According to r2SCAN+rVV10, Pt(111) on HfSiO4(100) (zircon structure) has a metal–substrate distance of 2.01 Å.

At the r2SCAN+rVV10 with HSE06 band edges level, Fm-3m Ag(100) on P21/c Ba3P14(010), fit 3 (remark: this method failed a lab check: a barrier's change between two metals on one substrate) shows an n-type SBH of 0.573 eV and a p-type SBH of 1.86 eV.

According to r2SCAN+rVV10, the MgNb2O6 (100)/LaYO3 (110) interface has a work of separation of 1.56 J m⁻², a shortest interatomic distance across the interface of 1.93 Å and an interface dipole potential step ΔV of 0.939 eV.

According to HSE06 + SOC, ZnO/Mg0.125Cd0.125Zn0.75O on In0.125Ga0.875N(0001) has a conduction band lineup (Mg0.125Cd0.125Zn0.75O measured from ZnO) of -0.156 eV, a theoretical band gap Eg of ZnO of 2.47 eV and a theoretical band gap Eg of Mg0.125Cd0.125Zn0.75O of 2.40 eV.

According to r2SCAN+rVV10, the ZrTe5 (021)/BAs (110) interface (remark: this method failed a lab check: work of separation) has a work of separation of 0.573 J m⁻².

At the r2SCAN+rVV10 level, the ZnO (10-10)/CaMg2N2 (10-11) interface shows a work of separation of 1.42 J m⁻², a shortest interatomic distance across the interface of 1.99 Å and an interface dipole potential step ΔV of 1.56 eV.

At the r2SCAN+rVV10 level, the Sb (0001)/cubic CdSe (111)A interface shows a shortest interatomic distance across the interface of 3.04 Å and an interface dipole potential step ΔV of -0.395 eV.

At the r2SCAN+rVV10 with HSE06 band edges level, a SrHBr (001)/BaSnO3 (100) heterostructure, coincidence cell 2 shows a valence band lineup (SrHBr measured from BaSnO3) of -0.407 eV and a conduction band lineup (SrHBr measured from BaSnO3) of 1.78 eV.

At the r2SCAN+rVV10 with HSE06 band edges level, a Pb (111)/Ca-terminated orthorhombic perovskite-type CaZrO3 (010) stack shows an n-type SBH of 2.35 eV.

According to r2SCAN+rVV10, the BaAgSb (0001)/GaAs (111)B interface has a work of separation of 1.25 J m⁻², a shortest interatomic distance across the interface of 2.61 Å and an interface dipole potential step ΔV of -3.11 eV.

At the r2SCAN+rVV10 level, C2/m TaAs2(100) on F-43m InAs(110) shows a shortest interatomic distance across the interface of 2.42 Å and an interface dipole potential step ΔV of 0.479 eV.

According to r2SCAN+rVV10, the PrBr3 (11-20)/TlSbTe2 (10-14) interface, coincidence cell 4 has a work of separation of 0.192 J m⁻², a shortest interatomic distance across the interface of 3.51 Å and an interface dipole potential step ΔV of -0.0791 eV.